First-principles data

RuGe (P63/mmc), starting from the wurtzite structure by LDA -> ΔE relative to P213 588.3 meV/atom
cobalt monosilicide (CoSi) (P63/mmc), optimized from the NiAs prototype by r²SCAN (remark: doubtful: it includes the strain energy of another functional's geometry) -> ΔE relative to P213 262.2 meV/atom
RuSi (Fm-3m) by MACE-MPA-0 (machine-learned potential) -> ΔE relative to P213 657.4 meV/atom
NiSi (Pmmn) by MACE-MPA-0 (machine-learned potential) (remark: doubtful: it relaxed to a cell whose proportions differ from the given one's by over 8%) -> ΔE relative to P213 -2.45 meV/atom
iron monosilicide (FeSi) (Fm-3m) by MACE-MPA-0 (machine-learned potential) (remark: not the ground state) -> ΔE relative to P213 723.6 meV/atom
α-quartz silica (P3221) by PBEsol (remark: doubtful: it includes the strain energy of another functional's geometry) -> ΔE relative to P213 -18.13 meV/atom
PtMg (R-3m) by PET-OMat-S (machine-learned potential) -> ΔE relative to P213 138.4 meV/atom